Computed values

| Crystal | System | Functional | Remark | Result |
|---|---|---|---|---|
| a regular O atom near the interface of amorphous Al2O3 on SnO(001) | 6.1 Å into the amorphous Al2O3 from interface 2, total charge +1, reaction: O-H → H on another O, sought towards the channel's middle | r2SCAN+rVV10 + transition-state theory with a kT/h prefactor | one path at one site in one model; not checked against measurements | base-10 logarithm of the zero-point-corrected forward rate in s⁻¹ at 125 °C 10.9; base-10 logarithm of the zero-point-corrected forward rate in s⁻¹ at 400 °C 11.9; log10 of the ZPE-corrected reverse rate constant in s⁻¹ at 125 °C 1.7; log10 of the ZPE-corrected reverse rate constant in s⁻¹ at 400 °C 6.5 |
| Si DB backed by three C atoms near the 4H-SiC(1-100)/SiO₂ interface | 0.2 Å into the 4H-SiC from interface 1, total charge 0, reaction: Si• + H2O → Si-OH + H | HSE06 + transition-state theory with a kT/h prefactor | one path at one site in one model; not checked against measurements | base-10 logarithm of the zero-point-corrected forward rate in s⁻¹ at 125 °C 0.0; base-10 logarithm of the zero-point-corrected forward rate in s⁻¹ at 400 °C 5.5 |
| an N dangling bond (backed by two Si) near the interface of Si3N4 on the polar faces of GaN | 2.7 Å into the amorphous Si3N4 from interface 1, the Ga face, (0001), of GaN against Si3N4, total charge 0, reaction: N-H + H′2 → N-H′ + HH′ | RPBE + transition-state theory with a kT/h prefactor | one path at one site in one model; only one step of a longer route, starting from an intermediate; not checked against measurements | base-10 logarithm of the zero-point-corrected forward rate in s⁻¹ at 125 °C -2.1; base-10 logarithm of the zero-point-corrected forward rate in s⁻¹ at 400 °C 4.3; log10 of the ZPE-corrected reverse rate constant in s⁻¹ at 125 °C -2.1; log10 of the ZPE-corrected reverse rate constant in s⁻¹ at 400 °C 4.3 |
| interfacial Si dangling bond (O₂Si back-bonds) at the Si(111)/SiO₂ interface | 1.4 Å into the amorphous SiO2 from interface 1, total charge 0, reaction: Si-H + H′2 → Si-H′ + HH′ | HSE06 + transition-state theory with a kT/h prefactor | one path at one site in one model; this method missed its lab check | base-10 logarithm of the zero-point-corrected forward rate in s⁻¹ at 125 °C -12.6; base-10 logarithm of the zero-point-corrected forward rate in s⁻¹ at 400 °C -1.9; log10 of the ZPE-corrected reverse rate constant in s⁻¹ at 125 °C -12.6; log10 of the ZPE-corrected reverse rate constant in s⁻¹ at 400 °C -1.9 |
| SiO₂/Si₀.₇₅Ge₀.₂₅(110) strained to Si | Si dangling bond (backed by three Si, a centre of the Pb family) near the interface, 0.7 Å into the Si0.75Ge0.25 from interface 2, total charge 0, reaction: Si-H → H in one of that atom's back bonds | HSE06 + transition-state theory with a kT/h prefactor | one path at one site in one model; this method missed its lab check | base-10 logarithm of the zero-point-corrected forward rate in s⁻¹ at 125 °C -12.0; base-10 logarithm of the zero-point-corrected forward rate in s⁻¹ at 400 °C -1.6 |
| near-interface O vacancy in Al₂O₃/4H-SiC(0001) | 0.8 Å into the amorphous Al2O3 from interface 1, the Si face, (0001), of 4H-SiC against Al2O3, total charge +2, reaction: H in the O vacancy + H on a nearby anion → the vacancy + H2 | r2SCAN + transition-state theory with a kT/h prefactor | one path at one site in one model; not checked against measurements | base-10 logarithm of the zero-point-corrected forward rate in s⁻¹ at 125 °C 5.9; base-10 logarithm of the zero-point-corrected forward rate in s⁻¹ at 400 °C 9.0; log10 of the ZPE-corrected reverse rate constant in s⁻¹ at 125 °C 9.4; log10 of the ZPE-corrected reverse rate constant in s⁻¹ at 400 °C 11.1 |
| O vacancy near the interface of HfO₂/SiO₂ on Si(001) | 0.3 Å into the Si from interface 1, the upper (001) face of Si against SiO2, total charge 0, reaction: Si-Si + H2O → Si-OH + H-Si | HISS + transition-state theory with a kT/h prefactor | one path at one site in one model; the molecule starts bonded to another atom; not checked against measurements | base-10 logarithm of the zero-point-corrected forward rate in s⁻¹ at 125 °C -29.8; base-10 logarithm of the zero-point-corrected forward rate in s⁻¹ at 400 °C -12.1 |
| an O vacancy near the interface of SiO2 on the polar faces of Al0.25Ga0.75N | 3.0 Å into the amorphous SiO2 from interface 1, the metal face, (0001), of Al0.25Ga0.75N against SiO2, total charge +1, reaction: Si-H-Si → Si-Si + H on a nearby anion | HISS + transition-state theory with a kT/h prefactor | one path at one site in one model; not checked against measurements | base-10 logarithm of the zero-point-corrected forward rate in s⁻¹ at 125 °C -13.1; base-10 logarithm of the zero-point-corrected forward rate in s⁻¹ at 400 °C -2.2; log10 of the ZPE-corrected reverse rate constant in s⁻¹ at 125 °C -6.2; log10 of the ZPE-corrected reverse rate constant in s⁻¹ at 400 °C 1.8 |